When Ga5Al3Se8 [P3m1] (-1% biaxial strain in the (0001) plane) is calculated with PET-OMat-S+D3(BJ) (machine-learned potential), the volume per atom is 24 Å3/atom. We ran optB88-vdW on CdHgBe2S4 [P3m1] and found that its volume per atom is 20 Å3/atom. We ran rVV10 on W3MoTe8 [P-6m2] and found that its volume per atom is 27 Å3/atom. When YSc3Al2N6 [C2] (-1% biaxial strain in the (001) plane) is calculated with GGA-PBE, the volume per atom is 11 Å3/atom.